RPBE//rev-vdW-DF2 gives the dissociation of adsorbed SiClI into adsorbed SiI and Cl on Si/Ti-terminated C54 TiSi$_2$(131) (a < b < c setting) (remark: no saddle was found on the path) a proposed-path barrier height above the adsorbed initial state of 0.00 eV.
rev-vdW-DF2 predicts that the elementary step HF* → F* + H* on the Al-terminated Al$_3$Ti(110) surface bearing 15.0 pre-adsorbed F per nm² (periodic surface cell of 1.4 square nanometres) (remark: the layer has a lower arrangement that the search missed; the barrier may be too high, as the path starts above the reactants' lowest state; the surface itself rearranges; counts from the reactant's rearranged layer; the top may be too high, as its layer is in a higher form than the reactant's; may include a further rebuilding of the surface; a lower path, on which other bonds change too, may exist; the saddle is mainly another motion than the bond's breaking) has a d$_{TS}$(F-H), breaking bond of 1.01 Å, an imaginary frequency of the transition state (magnitude, rigid slab) of 101 cm^-1, a net Bader charge of the adsorbate at the transition state of -0.26 e and a ΔZPE‡ (forward) of -0.04 eV.
DD-PBE0 on HSE06 geometries gives In on Hf's site next to interstitial H in monoclinic HfO2 (space group P21/c) (charge +1, spin 1/2, about C1 symmetry, nucleus: In with 6 O at 2.07 to 2.33 Å, part of the defect, 2.51 Å from the atom with the most spin) an indium-115 quadrupole coupling constant eQV_zz/h of 142 MHz and a Voronoi spin population of the atom of 0.001 electrons.
ωB97X-D3(BJ) gives the gas-phase reaction of PtF$_6$ with (CH$_3$)$_3$CNH$_2$ to form Pt((CH$_3$)$_3$CNH)F$_5$ by proton transfer and HF elimination a new H–F bond length in the second product of 0.93 Å and a Mayer bond index for the H-F bond formed in the second product of 0.97.
GGA-PBEsol predicts that non-polar orthorhombic (Pbcn) HfO2 with Ca on 3.12% of the cation sites, compensating vacancies on 1.56% of the O sites and uncompensated vacancies on 3.12% of the O sites (stress-free, one quasi-random Hf31CaO61 cell) (remark: not checked against measurements) has an energy above the polar orthorhombic phase (Pca2_1) of 99.7 meV per formula unit.
LAK ΔSCF on r²SCAN geometries predicts that a Zn atom (neighbours O at 1.99, 2.00 and 2.06 Å; H at 1.66 Å; nearest metal Zn at 2.91 Å; 1.66 Å from the defect) at an O vacancy with one H 2.2 Å away (charge -1; as H on metal; the missing O was bonded to 2 In and 1 Zn; the metals nearest to the vacant site are Zn at 1.7 Å, In at 1.7 Å, In at 1.9 Å, Zn at 3.1 Å and Zn at 3.5 Å) in indium zinc oxide (amorphous, 1 In per 1 Zn) (remark: not checked against measurements; a learned potential made the glass; it may ionize in a larger cell; metals trap two of the electrons, and in HSE06 such forms are almost never as stable as charge +1; without the cell's charged background, about 0.2 eV higher per unit of positive charge) has a Zn 2p BE shift vs. mean Zn BE of the defect-free film of -0.44 eV.
rev-vdW-DF2 predicts that C$_2$H$_2$ on the θ-CuAl$_2$(101) surface terminated by Al and Cu has a shortest adsorbate-to-substrate C–Al bond distance of 1.98 Å, a shortest adsorbate-to-substrate C–Cu bond distance of 2.16 Å, a length of the C–H bond in the adsorbed state of 1.10 Å and a d(C–C) in the adsorbate of 1.38 Å.
r²SCAN with half a core hole predicts that an O atom (neighbours In at 2.04 Å (which has 5 O), In at 2.08 Å (5 O), In at 2.20 Å (6 O)) in indium zinc oxide (amorphous, 5 In per 1 Zn) (quenched structure 5, no defects, broadening of 1 eV, energy axis shifted so the ZnO peak matches experiment) (remark: not checked against measurements; a learned potential made the glass) has an O K-edge absorption cross section at the 1st of 5 peaks of 0.86 Mb, a σ$_{peak}$ (O K-edge, 2nd of 5 peaks) of 0.83 Mb, an O K-edge absorption cross section at the 3rd of 5 peaks of 0.89 Mb, a cross section at the 4th of 5 maxima in the O K-edge XANES of 0.54 Mb and a cross section at the 5th of 5 maxima in the O K-edge XANES of 0.44 Mb.
PBEsol on r²SCAN geometries gives aluminum diffusion by exchange with a vacancy in RuSi (space group Pm-3m, No. 221) (substituting for Si, as a complex with a vacant Si site) (remark: the same calculation in r2SCAN missed its lab check) a diffusion activation energy at constant vacancy concentration of 2.64 eV.
HSE predicts that the point defect Ga$_{\mathrm{Zr}}$ in monoclinic ZrO$_2$ (M$_{tot}$ = 1 μ_B at q = 0, M$_{tot}$ = 0 μ_B at q = -1) (remark: the same atoms are lower as another defect; from an extrapolated curve; such values missed their lab check) has a ΔE$_{rel}$ at q = 0, initial geometry q = -1 of 1.12 eV and a HR factor, q = 0, starting at the q = -1 geometry of 31.
r²SCAN gives a regular Si-Si bond with added H and F near the interface of SiO2 on Si0.75Ge0.25(001) strained to Si (1.6 Å from interface 1 on the Si$_{0.75}$Ge$_{0.25}$ side) (remark: one site in one model; its depth differs with its charge; not checked against measurements) a ΔE$_{rxn}$ for passivation against H$_2$ and F$_2$ molecules at a mid-gap E$_F$ of Si$_{0.75}$Ge$_{0.25}$ (negative exothermic) of -3.90 eV and a passivation reaction energy (negative if exothermic) from HF (Fermi level at mid-gap of Si0.75Ge0.25) of -1.08 eV.
r²SCAN+rVV10 predicts that the band of the O-H stretch of hydrogen-bonded OH bonded to Ta (one mode per cell) at the reacting site before the step Ta-O-H* + HfCl4 → Ta-O-HfCl3* + HCl (earlier: TaCl5 binds at O-H and loses Cl as HCl, then H2O replaces the grafted group's Cl with OH, releasing HCl (four times)) on α-cristobalite SiO$_2$(101) slab bearing 4.9 single silanols (≡Si-OH) per square nanometer of surface (slab model with a cell area of 1.6 nm²) (remark: not checked against measurements) has an out-of-plane IR intensity per cell of 190 km/mol.
PBE0-D3(BJ)/SMD//B3LYP-D4 gives the aqueous reaction TiF$_3$-OSi(OH)$_3$ + HCl (Ti–O cleavage, Ti silicate cluster model) (3 more waters included explicitly, 1 mol dm⁻³ etchant with its components already associated, metal first takes up the new ligand) (remark: this method missed its lab check; includes the metal's uptake of water; the metal may hold too few waters; forms with a further bridge, which can be much lower, were left out) a relative Gibbs energy of the pre-reactive complex (25 °C, separated reactants as zero) of -24.9 kJ mol⁻¹, a Gibbs free energy of the first transition state (Ti-Cl bond formation) relative to the separated reactants at 25 °C of 7.6 kJ mol⁻¹, a relative Gibbs energy of intermediate 1 (bond intact, new group other than H2O on the metal center, 25 °C, separated reactants = 0) of -21.5 kJ mol⁻¹, a relative free energy of the second transition structure (H transfer) at 25 °C, with the sum of the isolated reactants set to zero of -13.5 kJ mol⁻¹, a ΔG of the second intermediate vs. separated reactants (bond intact, new ligand other than H2O on the metal, 25 °C) of -17.5 kJ mol⁻¹ and a Gibbs free energy of the product complex relative to the separated reactants at 25 °C of -17.5 kJ mol⁻¹.
r²SCAN+rVV10 predicts that a Ge dangling bond back-bonded to three Ge atoms near the HfO$_2$/Ge(001) interface (0.7 Å into the Ge from interface 2, the lower (001) face of Ge against HfO2, total charge 0, reaction: Ge• + HF → Ge-F + H) (remark: one path at one site in one model; the released atom ends up bonded, not free; not checked against measurements) has an activation barrier in the forward direction of 0.06 eV.
HSE gives the S$_{\mathrm{As}}$–V$_{\mathrm{Ga}}$ pair in GaAs (charge 0, spin 1, about Cs symmetry, nucleus: As with 3 Ga at 2.44 to 2.47 Å, 3.61 Å from the atom with the most spin) (remark: the ground state is unsure; the isotropic part lacks core polarization; in a test radical the isotropic part was over 25% off the all-electron value) an isotropic part of the ⁷⁵As hyperfine interaction of 267 MHz and a ⁷⁵As anisotropic hyperfine constant b (A∥ = a + 2b) of 46.3 MHz.
r²SCAN+rVV10//rev-vdW-DF2 gives CH$_3$CH(CH$_2$)CH$_3$ transfer from adsorbed Al(CH$_3$CH(CH$_2$)CH$_3$)2Cl to the Al-terminated NiAl(100) surface to leave adsorbed Al(CH$_3$CH(CH$_2$)CH$_3$)Cl (remark: the same calculation in rev-vdW-DF2 missed its lab check) an energy barrier for the surface reaction from the adsorbed initial state of 0.35 eV and an energy of the activated complex relative to the reactant in the gas phase of -2.06 eV.